DFT results

| compound | space group | case | method | theoretical smallest direct gap [eV] | experiment |
|---|---|---|---|---|---|
| InAlN2 | Pna21 | uniaxial strain ∥ [010]: -1% | DFT-r2SCAN | 2.079 | Al0.5In0.5N (alloy, wurtzite, P63mc): optical gap 2.56 eV (film, sputtered on sapphire, degenerate n-type 10^20-10^21 cm-3, Burstein-Moss shifted) |
| Al4Ga3P5As2 | R3m | - | PW91 | 1.141 | - |
| Cd7HgS8 | Cm | -1% biaxial strain in the (010) plane | DFT (LDA) | 0.927 | - |
| Li2NbAsO6 | R3 | uniaxial strain ∥ [0001]: +1.5% | DFT-PBEsol | 2.971 | - |